K2Li2AsBr in R3m was studied in DFT (PBEsol), where its atomic volume equals 32.6 Å3/atom. Pb2CGe in R3m was studied in r2SCAN meta-GGA, where its E_f equals 0.96 eV/atom. Within HSE06@PBE, K2ZnSiSe4 in I-4 is found to have a theoretical band gap Eg of 3.07 eV. Al4HfZrC5 in R3m (-0.75% (0001) biaxial strain) was studied in PET-OMat-S (machine-learned potential), where its ΔE vs. the undeformed cell equals 1.923 meV/atom and its direction-averaged in-plane stress σip (positive for tension) equals -3.483 GPa. cubic SrSnO3 in Pm-3m was studied in SCAN (remark: without LO-TO splitting), where its maximum zone-center phonon frequency (no LO-TO splitting) equals 698 cm-1. Within DFT-LDA, ordered Si0.5Ge2.5N4 in Pm is found to have an atomic volume of 11.6 Å3/atom. Within r2SCAN+rVV10, a sheet of In4Te2SeS (-1.5% uniaxial strain along a shortest lattice vector) (remark: doubtful) is found to have a CBM depth below vacuum of 4.18 eV. ordered Mg0.75Zn0.25Te in P-43m ((111) in-plane biaxial strain of +2%, no out-of-plane cell relaxation) was studied in PBE0@PBE, where its theoretical minimum vertical band gap equals 3.063 eV.